{"compound": "Si(100)-(2×1), with one NH2 and one H on each dimer, and every NH2 on the same side of the row versus methylated amorphous SiO2 (a model of SiOCH), with 2.8 Si-CH3 and 1.4 OH per nm²", "system": "initial uptake of tricarbonyl(2,3-dimethylbutadiene)ruthenium with no inhibitor, precursor at 10 Pa", "method": "transition-state theory on rev-vdW-DF2//r2SCAN+rVV10 (no better than guessing on published processes)", "remark": "this method missed its lab check on sticking probabilities; first steps on ideal surfaces, not a film's selectivity; one patch of a glass that a learned potential made; the slab may have a lower form; this approach missed its lab check on selectivity; uptake on SiOCH may be too low", "log₁₀ uptake-rate ratio, nitrided Si to SiOCH, at 150 °C": -4.0}